PBE gives L10 NiFe (P4/mmm) (initial structure: P4/mmm) a density of states N(E) averaged over approximately EF ± 0.2 eV of 0.632 states/eV per atom, a ⟨vF⟩ of 4.527 10⁵ m/s, a spin polarization near the Fermi level of -46.94 %, a max. atomic spin moment ms of 2.652 μB and a relative energy vs. the P4mm polymorph of -24.59 meV per atom. Experimentally, Fe0.5Ni0.5 (alloy, Fm-3m) has an ordered moment of 2.6 μB (for Fe, neutron diffraction and magnetometry).
WC gives a sheet of HfTaSe2Te2 a density of states N(E) averaged over approximately EF ± 0.2 eV of 0.463 states/eV per atom.
r2SCAN predicts that FePdSi4 (R-3m) has a density of states N(E) averaged over approximately EF ± 0.2 eV of 0.300 states/eV per atom.
LDA gives TiAl (P4/nmm) a density of states N(E) averaged over approximately EF ± 0.2 eV of 0.984 states/eV per atom and a ⟨vF⟩ of 2.884 10⁵ m/s.